Simulation summary

| formula | space group | system | functional | remark | result |
|---|---|---|---|---|---|
| (100)-oriented ZnNiCoTi surface | I-4m2 | 7.7 Å thick layer | GGA-PBEsol | - | work function Φ 4.4 eV |
| (010)-oriented Cu2Mg5Ca surface | Immm | 12.3 Å thick layer | HSE06 | doubtful: it includes the strain energy of another functional's geometry | surface energy γ 0.8 J/m² |
| (11-20)-oriented Cu2AgCo3 surface | P3m1 | 7.7 Å thick layer | EAM (force field) | - | surface energy γ 1.6 J/m² |
| Sn6SiO8 | F-43m | - | GGA-PBEsol | - | formation energy -1.6 eV/atom |
| Cu2Pt3Ba | P6/mmm | neutral vacancy on the Cu sublattice (V_{Cu}), 36-atom supercell, elemental reference states | PET-MAD-S 1.6 (machine-learned potential) | - | defect formation energy 0.8 eV |
| Al3GaIn2N6 | Pm | neutral native N interstitial (N_{i}), 24 atoms/cell | GGA-PBEsol | doubtful | calculated widest DOS gap near the Fermi level EF 0.225 eV |
| (110)-oriented Ru2V3 surface | P4/mmm | 6.3 Å thick layer | r2SCAN+rVV10 | - | surface energy γ 3.1 J/m² |
| WTi | R3 | neutral vacancy on the Ti sublattice (V_{Ti}) (12-fold site), 32-site supercell, μ_W at the W-rich limit | r2SCAN+D3(BJ)-ATM | doubtful: it includes the strain energy of another functional's geometry | defect formation energy 3.2 eV |